Computed values

Q: What does GGA-PBEsol give for neutral Vac_Zn (site 1 of 2) in CuZn2GaSe4 in R3m, rhombohedral (32-atom supercell) (remark: doubtful: the average over energy may be far from the value at the Fermi level itself, and can even change the other way)?
A: The electronic DOS in a window of about ±0.4 eV centered on the Fermi energy is 0.233 states/eV per atom.

Q: What does r²SCAN give for Ba2BiAs5 in Cm?
A: The theoretical density is 6.016 g/cm³, the average nearest-neighbor distance is 2.711 Å, the lattice constant a is 10.37 Å, the cell length b is 8.015 Å, the lattice parameter c is 6.187 Å and the conventional unit-cell parameter β is 112.8 deg.